Relaxed structures from a DFT study of interstitial H in amorphous In-Zn oxide (In:Zn = 2:1)

They can include metastable forms and reference structures, such as a clean host or a free molecule. Learned potentials proposed many of the starting structures, and made any amorphous part.

A periodic cell (HIn48O96Zn24, charge +1), relaxed in r2SCAN:
169
Lattice="13.0111 0 0 0 13.0111 0 0 0 13.0111" pbc="T T T"
O 4.943 6.235 0.122
O 8.195 6.51 0.23
In 12.124 8.12 0.162
In 1.899 9.661 0.232
Zn 1.651 6.378 0.339
O 5.603 8.989 0.35
O 7.863 2.763 0.428
O 4.18 3.561 0.494
In 11.927 4.059 0.602
O 11.048 1.984 0.766
In 2.087 3.114 0.91
O 12.738 6.051 0.931
In 2.072 12.838 0.856
O 2.727 7.954 1.112
Zn 6.004 3.027 1.173
O 10.691 11.174 1.267
O 0.076 12.62 1.304
Zn 6.654 0.187 1.444
O 9.941 4.53 1.387
In 6.46 7.159 1.366
O 3.141 11.13 1.352
O 6.823 11.269 1.351
Zn 4.996 10.427 1.469
O 0.334 9.419 1.594
In 9.312 9.543 1.579
O 10.783 8.072 1.742
O 2.217 5.094 1.839
O 6.388 4.901 1.88
In 9.283 2.491 1.96
In 9.522 6.458 1.97
O 2.434 1.437 2.113
In 4.252 5.341 2.106
O 0.222 3.284 2.177
O 8.339 0.623 2.505
In 12.361 1.357 2.467
Zn 9.636 12.281 2.508
O 8.047 7.943 2.59
O 5.882 1.613 2.669
Zn 1.605 8.264 2.712
In 12.407 10.973 2.692
Zn 0.415 5.316 2.76
O 4.995 7.162 2.898
In 3.972 1.89 3.423
O 5.013 10.407 3.403
Zn 3.026 11.207 3.364
O 9.095 10.53 3.466
O 11.282 12.616 3.477
O 10.672 2.285 3.603
O 8.212 3.414 3.723
Zn 6.584 4.591 3.747
In 7.052 10.584 3.715
O 4.574 3.982 3.876
O 0.75 6.986 3.865
O 1.065 11.704 3.884
O 9.893 6.182 4.023
O 2.574 9.345 3.984
In 7.352 1.489 4.332
O 3.689 12.93 4.255
O 12.228 4.852 4.383
In 4.608 8.565 4.395
O 12.051 9.432 4.365
In 10.196 4.117 4.537
O 12.95 1.42 4.622
In 11.689 7.226 4.64
Zn 8.161 7.42 4.617
O 2.507 2.395 4.87
O 6.749 12.276 4.973
In 10.869 0.745 5.137
In 0.609 3.401 5.097
O 6.857 8.882 5.057
Zn 10.244 9.91 5.085
In 1.707 0.415 5.236
O 6.973 5.873 5.176
In 1.058 10.156 5.3
In 1.864 6.764 5.69
O 8.86 1.042 5.773
O 3.927 7.208 5.83
In 4.689 11.973 5.812
O 6.303 2.576 5.857
In 3.87 3.766 5.928
O 9.809 8.081 5.859
O 1.959 4.774 6.089
O 9.935 11.394 6.225
O 4.621 9.967 6.251
O 2.438 11.662 6.273
O 9.517 3.756 6.475
In 7.482 4.288 6.503
O 12.673 6.899 6.537
O 1.632 8.65 6.605
Zn 5.681 6.58 6.672
In 8.07 12.263 6.677
O 12.564 3.395 6.925
Zn 6.399 9.371 6.903
O 12.615 10.348 6.982
O 11.193 0.678 7.198
O 1.335 0.952 7.292
O 5.102 4.822 7.293
O 3.911 2.278 7.418
O 5.633 12.832 7.485
In 3.465 8.736 7.629
In 12.555 5.218 7.742
In 9.395 7.169 7.699
Zn 13.008 8.428 7.677
H 0.186 10.734 7.676
O 7.639 6.067 7.808
In 5.848 1.907 7.902
In 9.432 2.085 7.871
In 11.176 11.707 7.89
O 5.448 8.073 8.038
O 7.341 10.66 7.952
In 12.663 1.774 8.227
In 2.122 12.235 8.243
O 7.514 3.165 8.416
O 10.712 5.79 8.448
O 8.409 0.29 8.509
O 2.639 6.859 8.534
Zn 3.897 5.351 8.759
Zn 2.756 2.148 8.872
O 2.599 10.265 8.95
O 0.114 11.946 8.961
In 6.344 12.114 9.328
O 10.937 2.332 9.364
O 9.493 8.359 9.412
O 12.957 8.682 9.537
Zn 8.369 9.931 9.453
In 7.134 4.957 9.551
O 10.283 10.989 9.576
O 0.962 2.363 9.741
O 2.862 0.349 9.823
O 0.11 5.536 9.797
O 5.857 1.122 9.997
O 3.403 3.807 10.004
Zn 5.429 7.848 9.988
O 5.333 5.901 10.08
Zn 9.306 12.547 10.219
In 1.694 7.33 10.318
Zn 11.064 9.131 10.378
In 0.464 10.552 10.44
In 10.982 5.628 10.477
Zn 3.561 10.361 10.627
In 1.413 4.15 10.735
O 8.761 5.666 10.698
O 6.979 8.736 10.669
O 7.756 11.445 10.699
O 3.663 8.426 10.884
Zn 1.111 0.856 11.036
O 5.07 11.452 11.018
O 6.683 3.849 11.347
In 4.308 0.445 11.391
O 9.119 1.025 11.371
O 12.328 0.285 11.522
In 7.219 1.789 11.539
In 10.999 1.907 11.488
In 8.651 7.682 11.468
O 10.851 7.412 11.605
In 4.554 4.722 11.707
O 2.455 5.75 11.671
O 10.7 4.034 11.808
O 1.989 11.105 11.769
O 12.006 10.128 11.893
O 0.939 8.087 12.107
In 6.832 10.322 12.208
O 2.552 1.133 12.36
O 0.605 3.365 12.459
In 8.526 4.549 12.55
Zn 4.119 7.867 12.665
O 8.681 9.412 12.675
O 5.81 0.899 12.826
Zn 11.792 11.909 12.798

A periodic cell (HIn48O96Zn24, charge +1), relaxed in HSE06:
169
Lattice="13.0111 0 0 0 13.0111 0 0 0 13.0111" pbc="T T T"
O 4.938 6.235 0.13
In 12.119 8.122 0.145
O 8.187 6.509 0.235
In 1.879 9.671 0.243
O 7.875 2.778 0.416
Zn 1.647 6.38 0.35
O 5.632 8.974 0.364
O 4.153 3.585 0.467
In 11.933 4.052 0.575
O 11.036 1.991 0.757
In 2.089 3.14 0.922
O 12.732 6.043 0.928
In 2.079 12.863 0.913
Zn 5.978 3.004 1.134
O 2.701 7.973 1.114
O 6.771 11.342 1.157
O 10.69 11.174 1.298
O 0.084 12.646 1.331
Zn 6.657 0.224 1.411
O 9.948 4.54 1.357
In 6.46 7.151 1.373
Zn 5.023 10.458 1.442
O 3.133 11.143 1.353
O 0.318 9.443 1.596
In 9.312 9.539 1.575
O 10.769 8.074 1.694
In 9.283 2.504 1.944
O 6.364 4.877 1.878
O 2.225 5.1 1.859
In 9.54 6.457 1.957
O 2.48 1.476 2.111
O 0.213 3.277 2.142
In 4.257 5.328 2.102
O 8.343 0.636 2.496
In 12.345 1.376 2.458
Zn 9.625 12.277 2.537
O 8.062 7.909 2.596
O 5.887 1.608 2.69
Zn 1.572 8.281 2.717
In 12.407 10.99 2.706
Zn 0.402 5.304 2.761
O 4.997 7.14 2.898
O 5.077 10.363 3.369
Zn 3.046 11.202 3.364
In 3.987 1.875 3.452
O 9.053 10.515 3.455
O 11.277 12.62 3.495
O 10.679 2.296 3.586
O 8.237 3.41 3.707
Zn 6.584 4.56 3.74
O 4.572 3.958 3.89
O 0.736 6.986 3.876
In 7.056 10.518 3.853
O 1.061 11.701 3.9
O 9.951 6.167 3.998
O 2.58 9.357 3.972
In 7.385 1.496 4.321
O 3.7 12.907 4.264
O 12.254 4.812 4.402
In 4.588 8.55 4.37
O 12.053 9.42 4.367
In 10.21 4.114 4.528
O 12.965 1.432 4.612
Zn 8.178 7.374 4.617
In 11.704 7.215 4.672
O 2.519 2.367 4.897
O 6.744 12.231 5.04
In 10.903 0.785 5.126
In 0.63 3.389 5.136
O 6.862 8.817 5.107
Zn 10.258 9.877 5.097
In 1.705 0.408 5.248
O 6.998 5.832 5.176
In 1.076 10.162 5.305
O 8.891 0.994 5.726
In 1.862 6.756 5.679
O 3.916 7.212 5.809
In 4.672 11.97 5.846
O 6.355 2.546 5.872
In 3.873 3.772 5.929
O 9.821 8.033 5.867
O 1.987 4.777 6.05
O 4.615 9.956 6.205
O 9.92 11.311 6.278
O 2.433 11.671 6.282
O 9.517 3.718 6.454
In 7.489 4.278 6.519
Zn 5.679 6.579 6.642
O 12.686 6.884 6.559
O 1.641 8.639 6.579
In 8.109 12.249 6.679
Zn 6.371 9.378 6.925
O 12.607 3.405 6.963
O 12.645 10.352 6.981
O 11.212 0.656 7.177
O 1.326 0.935 7.3
O 5.098 4.838 7.272
O 3.932 2.333 7.445
O 5.513 12.834 7.537
In 3.467 8.732 7.606
In 9.39 7.164 7.715
Zn 0.032 8.435 7.684
H 0.204 10.743 7.678
In 12.53 5.221 7.768
O 7.657 6.05 7.814
In 5.854 1.894 7.901
In 9.431 2.082 7.861
O 7.308 10.687 7.949
In 11.2 11.696 7.88
O 5.432 8.065 8.032
In 12.666 1.765 8.23
In 2.137 12.237 8.258
O 7.509 3.171 8.419
O 8.381 0.321 8.464
O 10.696 5.787 8.464
O 2.639 6.882 8.555
Zn 3.905 5.362 8.755
Zn 2.763 2.158 8.888
O 2.682 10.278 8.899
O 0.134 11.915 8.959
O 10.926 2.282 9.346
In 6.295 12.109 9.327
O 9.479 8.371 9.401
Zn 8.351 9.939 9.44
O 12.972 8.699 9.544
In 7.143 4.961 9.557
O 10.283 11.014 9.555
O 0.953 2.374 9.743
O 2.865 0.366 9.823
O 0.086 5.526 9.801
O 5.863 1.122 9.996
O 3.386 3.837 10.017
Zn 5.425 7.848 9.988
O 5.345 5.897 10.079
Zn 9.261 12.561 10.178
In 1.728 7.357 10.344
Zn 11.048 9.138 10.369
In 10.975 5.638 10.488
In 0.424 10.559 10.463
Zn 3.549 10.361 10.622
In 1.404 4.168 10.729
O 8.759 5.675 10.712
O 6.981 8.734 10.676
O 7.73 11.444 10.663
O 3.671 8.43 10.91
O 5.05 11.477 11.014
Zn 1.1 0.888 11.059
O 9.091 1.041 11.339
O 6.691 3.866 11.344
In 4.306 0.458 11.391
O 12.31 0.301 11.537
In 7.208 1.818 11.52
In 10.967 1.899 11.475
In 8.641 7.687 11.479
O 10.841 7.419 11.594
In 4.54 4.75 11.703
O 2.437 5.768 11.67
O 1.972 11.055 11.747
O 10.713 4.024 11.785
O 11.978 10.137 11.897
O 0.924 8.101 12.112
In 6.843 10.332 12.203
O 2.55 1.078 12.373
O 0.636 3.38 12.457
In 8.518 4.56 12.553
Zn 4.128 7.885 12.703
O 8.682 9.411 12.68
O 5.778 1.013 12.82
Zn 11.782 11.919 12.819
